Calculated properties

When Y4As2PS (space group P2/m, No. 10) is calculated with r²SCAN, the colour parameter L* is 61, the redness (a*) is -2, the CIELAB yellow-blue coordinate b* is -4 and the CIELAB chroma is 4.
We ran r²SCAN+SOC on CaHfO3 (space group R-3c) and found that its hole-band spin splitting is 0.00 meV, its linear-in-k valence-band spin-splitting parameter is 0.00 eV Å, its conduction-band spin-orbit splitting Δ_SO is 0.23 eV, its conduction band spin-splitting energy is 0.00 meV and its spin-splitting coefficient α_CB is 0.00 eV Å.